First-principles data

Calculations on wurtzite InSb (+1.5% strain along [0001], no Poisson relaxation) with r2SCAN yield a lowest optical phonon at the zone centre (negative if imaginary) of 33.39 cm⁻¹.
Calculations on ScNi4Pb (Cmmm) with HSE06 yield a lowest optical phonon at the zone centre (negative if imaginary) of -44.88 cm⁻¹.
With PBEsol, we obtain for rhombohedral MgCN2 (R-3m) a lowest optical phonon at the zone centre (negative if imaginary) of 257.2 cm⁻¹, a mean electronic relative permittivity of 3.380, a long-wavelength refractive index (mean over directions) of 1.839 and a birefringence (extraordinary less ordinary index) of 0.548.
With HSE06, we obtain for orthorhombic LaYPt2 (Amm2) ((001) in-plane biaxial strain of -0.8%) a lowest optical phonon at the zone centre (negative if imaginary) of 68.12 cm⁻¹.
With HSE06, we obtain for monoclinic CaZnP (C2/m) (under uniaxial strain of +2% in the [010] direction) a lowest optical phonon at the zone centre (negative if imaginary) of 122.7 cm⁻¹.
With r2SCAN, we obtain for KCdP (P4/nmm) a lowest optical phonon at the zone centre (negative if imaginary) of 87.97 cm⁻¹, a mean lattice thermal conductivity at 300 K of 2.751 W/(m K), a lattice thermal conductivity across the c axis at 300 K of 3.350 W/(m K), a lattice thermal conductivity along the c axis at 300 K of 1.552 W/(m K) and a mean lattice thermal conductivity at 300 K with a single isotope of each element of 2.781 W/(m K).
Calculations on H5NCl2 (Imm2) with HSE06+D3 yield a lowest optical phonon at the zone centre (negative if imaginary) of 92.43 cm⁻¹.
Calculations on monoclinic GaTe with rVV10 yield a lowest optical phonon at the zone centre (negative if imaginary) of 38.70 cm⁻¹.
Calculations on orthorhombic Ba4Pt2ZnCuSb4 (Imm2) (under uniaxial strain of -3% in the [001] direction) with PET-OMat-S (machine-learned potential) yield a lowest optical phonon at the zone centre (negative if imaginary) of 38.45 cm⁻¹.
With PBEsol, we obtain for cubic Sc2Rh6B (Fm-3m) a lowest optical phonon at the zone centre (negative if imaginary) of 122.0 cm⁻¹, an electron-phonon coupling constant λ of 0.255 and an electrons' mean free path at 300 K of 9.538 nm.
Calculations on WGa2 (Cmcm) with HSE12s yield a lowest optical phonon at the zone centre (negative if imaginary) of 104.7 cm⁻¹.
Calculations on InSbS3 (Cmc21) (on the lattice of InAsS3) with r2SCAN+D3(BJ) yield a lowest optical phonon at the zone centre (negative if imaginary) of 46.40 cm⁻¹.
With PBEsol, we obtain for hexagonal InCu (P63/mmc) (pressure: 5 GPa) a lowest optical phonon at the zone centre (negative if imaginary) of 117.5 cm⁻¹.
Calculations on monoclinic Hf3SnSe6Te2 (P2/m) with rVV10 yield a lowest optical phonon at the zone centre (negative if imaginary) of 16.26 cm⁻¹.
Calculations on B5N2As3 (Imm2) with HSE06 yield a lowest optical phonon at the zone centre (negative if imaginary) of 156.0 cm⁻¹.
With MACE-MPA-0 (machine-learned potential), we obtain for VGa (Cmcm) (on the lattice of TaGa) a lowest optical phonon at the zone centre (negative if imaginary) of 69.08 cm⁻¹.
With MACE-MPA-0 (machine-learned potential), we obtain for tetragonal Ba3PtO4 (I4/mmm) a lowest optical phonon at the zone centre (negative if imaginary) of -55.75 cm⁻¹.
Calculations on triclinic Cs2SeSO5 (P1) with PBEsol yield a lowest optical phonon at the zone centre (negative if imaginary) of 37.72 cm⁻¹.
With MACE-MPA-0 (machine-learned potential), we obtain for hexagonal AlTi5 (P-6m2) (pressure: 10 GPa) a lowest optical phonon at the zone centre (negative if imaginary) of 69.55 cm⁻¹.
Calculations on orthorhombic TiGe (Immm) with PBEsol yield a lowest optical phonon at the zone centre (negative if imaginary) of -33.34 cm⁻¹.
With PET-OMAD-S (machine-learned potential), we obtain for monoclinic Ga2Al2NP3 (C2) a lowest optical phonon at the zone centre (negative if imaginary) of 117.0 cm⁻¹.
With SevenNet-0+D3(BJ) (machine-learned potential), we obtain for rhombohedral InGa4P3As2 (R3m) (under uniaxial strain of +0.5% in the [11-20] direction) a lowest optical phonon at the zone centre (negative if imaginary) of 38.59 cm⁻¹.
Calculations on M-YTaO4 (pressure: 1.5 GPa) with HSE06 yield a lowest optical phonon at the zone centre (negative if imaginary) of 119.1 cm⁻¹.
Calculations on tetragonal BeScAlSe4 (I-4) with PBEsol yield a lowest optical phonon at the zone centre (negative if imaginary) of 68.56 cm⁻¹, a mean electronic relative permittivity of 6.495, a long-wavelength refractive index (mean over directions) of 2.549 and a birefringence (extraordinary less ordinary index) of -0.044.